DFT results

| Compound | Symmetry | Case | Theory | Defect formation energy [eV] |
|---|---|---|---|---|
| Ta₃Ni | Pm3̄n | neutral Ni vacancy (V_Ni), Ni-rich case, periodic cell with 32 atoms | SevenNet-l3i5 (machine-learned potential) | 3.25 |